Simulation summary

HSE06 ΔSCF on r²SCAN geometries gives amorphous Ga-Zn oxide (Ga:Zn = 1:1) (defect-free, quenched sample 3) (remark: such values missed their lab check; a learned potential made the glass) a shift in the mean binding-energy separation (O 1s minus Ga 2p) with respect to crystalline β-Ga2O3 of -0.01 eV and a change in the site-averaged binding-energy spacing ΔEB(O 1s − Zn 2p) on going from crystalline ZnO to the sample of 0.03 eV.